Simulation summary

We ran LC-ωPBE-D3(BJ)/SMD//B3LYP-D4 with no outer waters on the aqueous conversion of [Ba(C2H3O2)(H2O)7]⁺ (distorted dodecahedral, singlet, ligand bound by 1 carboxyl O) to [Ba(C2H3O2)(H2O)5]⁺ (pentagonal bipyramidal, singlet, ligand bound by 2 carboxyl O) (balanced by liquid water; ligand, in any protonation state: acetate) (remark: not checked against measurements) and found that its standard Gibbs energy change at 25 °C is -11.7 kJ/mol. When the aqueous conversion of [Ce(C2H4O2)(OH)(H2O)7]³⁺ (capped square antiprismatic, singlet, ligand bound by 1 carboxyl O, protonated at carboxyl O) to [Ce(C2H4O2)(OH)(H2O)6]³⁺ (square antiprismatic, singlet, ligand bound by 1 carboxyl O, protonated at carboxyl O) (balanced by liquid water; ligand, in any protonation state: acetate) is calculated with r²SCAN-D4/SMD//B3LYP-D4 with no outer waters (remark: not checked against measurements), the standard Gibbs energy change at 25 °C is 10.1 kJ/mol. We ran ωB97M-V/SMD//B3LYP-D4 with 12 explicit outer waters and a learned potential's vibrations on the aqueous conversion of [Zr(NH3)(OH)2(H2O)5]²⁺ (dodecahedral, singlet) to [Zr(NH3)(OH)2(H2O)3]²⁺ (octahedral, singlet) (balancing H2O in the liquid state) (remark: not checked against measurements; unsure by about 10 kJ/mol) and found that its standard Gibbs energy change at 25 °C is 1.0 kJ/mol. When the aqueous conversion of [Ru(NO3)(H2O)5]⁺ (octahedral, singlet, ligand bound by 1 O) to [Ru(NO3)(H2O)4]⁺ (octahedral, singlet, ligand bound by 2 O) (balanced by liquid water; ligand, in any protonation state: nitrate) is calculated with r²SCAN-D4/SMD//B3LYP-D4 with no outer waters (remark: not checked against measurements), the standard Gibbs energy change at 25 °C is 7.4 kJ/mol. We ran LC-ωPBE-D3(BJ)/SMD//B3LYP-D4 with no outer waters on the aqueous conversion of [In(HSO4)(H2O)5]²⁺ (octahedral, singlet, ligand bound by 1 sulfuryl O, protonated at sulfuryl O) to [In(HSO4)(H2O)6]²⁺ (capped trigonal prismatic, singlet, ligand bound by 1 sulfuryl O, protonated at sulfuryl O) (balanced by liquid water; ligand, in any protonation state: sulfate) (remark: not checked against measurements) and found that its standard Gibbs energy change at 25 °C is 24.2 kJ/mol. When the aqueous conversion of [FeF2(H2O)4]⁺ (octahedral, sextet) to [FeF2(H2O)5]⁺ (pentagonal bipyramidal, sextet) (balancing H2O in the liquid state) is calculated with PBE0-D3(BJ)/SMD//B3LYP-D4 with no outer waters (remark: not checked against measurements), the standard Gibbs energy change at 25 °C is 50.5 kJ/mol. We ran r²SCAN-D4/SMD//B3LYP-D4 with no outer waters on the aqueous conversion of [MnF5]²⁻ (square pyramidal, quintet) to [MnF5(H2O)]²⁻ (octahedral, quintet) (balancing H2O in the liquid state) (remark: not checked against measurements) and found that its standard Gibbs energy change at 25 °C is 7.8 kJ/mol. We ran ωB97M-V/SMD//B3LYP-D4 with no outer waters on the aqueous conversion of [Ga(C4H5NO2)(OH)(H2O)4]²⁺ (octahedral, singlet, ligand bound by 1 carbonyl O, protonated at amide N) to [Ga(C4H4NO2)(H2O)5]²⁺ (octahedral, singlet, ligand bound by 1 amide N) (balanced by liquid water; ligand, in any protonation state: succinimidate) (remark: not checked against measurements) and found that its standard Gibbs energy change at 25 °C is -7.9 kJ/mol. We ran PBE0-D3(BJ)/SMD//B3LYP-D4 with no outer waters on the aqueous conversion of [TiO(C2O4)(OH)2]²⁻ (distorted square pyramidal, singlet, ligand bound by 2 carboxyl O) to [Ti(C2O4)(OH)4]²⁻ (octahedral, singlet, ligand bound by 2 carboxyl O) (balanced by liquid water; ligand, in any protonation state: oxalate) (remark: not checked against measurements) and found that its standard Gibbs energy change at 25 °C is 15.3 kJ/mol. We ran ωB97M-V/SMD//B3LYP-D4 with no outer waters on the aqueous conversion of [Al(C4H2O4)(H2O)4]⁺ (octahedral, singlet, ligand bound by 2 carboxyl O) to [Al(C4H3O4)(OH)(H2O)4]⁺ (octahedral, singlet, ligand bound by 1 carboxyl O, protonated at carboxyl O) (balanced by liquid water; ligand, in any protonation state: maleate) (remark: not checked against measurements) and found that its standard Gibbs energy change at 25 °C is 14.0 kJ/mol. When the aqueous conversion of [Si(C2H3NO2)(OH)3]⁻ (trigonal bipyramidal, singlet, ligand bound by 1 O on N and 1 carbonyl O) to [Si(C2H4NO2)(OH)4]⁻ (trigonal bipyramidal, singlet, ligand bound by 1 O on N, protonated at amide N) (balanced by liquid water; ligand, in any protonation state: acetohydroxamate) is calculated with LC-ωPBE-D3(BJ)/SMD//B3LYP-D4 with no outer waters (remark: not checked against measurements), the standard Gibbs energy change at 25 °C is 18.0 kJ/mol. When the aqueous conversion of [TiO(C3H4O4)(H2O)4]²⁺ (distorted octahedral, singlet, ligand bound by 1 carboxyl O, protonated at carboxyl O ×2) to [Ti(C3H3O4)(OH)(H2O)3]²⁺ (octahedral, singlet, ligand bound by 2 carboxyl O, protonated at carboxyl O) (balanced by liquid water; ligand, in any protonation state: malonate) is calculated with ωB97M-V/SMD//B3LYP-D4 with no outer waters (remark: not checked against measurements), the standard Gibbs energy change at 25 °C is 9.6 kJ/mol. We ran ωB97M-V/SMD//B3LYP-D4 with no outer waters on the aqueous conversion of [Zn(C6H5O7)(H2O)3]⁻ (octahedral, singlet, ligand bound by 1 alcohol OH and 2 carboxyl O, protonated at coordinated alcohol O) to [Zn(C6H5O7)(H2O)4]⁻ (octahedral, singlet, ligand bound by 1 alcohol OH and 1 carboxyl O, protonated at coordinated alcohol O) (balanced by liquid water; ligand, in any protonation state: citrate) (remark: not checked against measurements) and found that its standard Gibbs energy change at 25 °C is 21.7 kJ/mol. When the aqueous conversion of [Hf(C6H5O2)(OH)(H2O)5]²⁺ (dodecahedral, singlet, ligand bound by 1 phenolic O and 1 phenolic OH, protonated at coordinated phenolic O) to [Hf(C6H4O2)(H2O)5]²⁺ (capped trigonal prismatic, singlet, ligand bound by 2 phenolic O) (balanced by liquid water; ligand, in any protonation state: catecholate) is calculated with PBE0-D3(BJ)/SMD//B3LYP-D4 with no outer waters (remark: not checked against measurements), the standard Gibbs energy change at 25 °C is -16.1 kJ/mol. We ran r²SCAN-D4/SMD//B3LYP-D4 with no outer waters on the aqueous conversion of [BaCl(H2O)7]⁺ (distorted dodecahedral, singlet) to [BaCl(H2O)6]⁺ (pentagonal bipyramidal, singlet) (balancing H2O in the liquid state) (remark: not checked against measurements) and found that its standard Gibbs energy change at 25 °C is 4.5 kJ/mol. When the aqueous conversion of [Ta(O2)(OH)4(H2O)]⁻ (distorted pentagonal bipyramidal, singlet, ligand bound by 2 O) to [Ta(O2)(OH)4]⁻ (trigonal prismatic, singlet, ligand bound by 2 O) (balanced by liquid water; ligand, in any protonation state: peroxide) is calculated with PBE0-D3(BJ)/SMD//B3LYP-D4 with no outer waters (remark: not checked against measurements), the standard Gibbs energy change at 25 °C is -9.4 kJ/mol.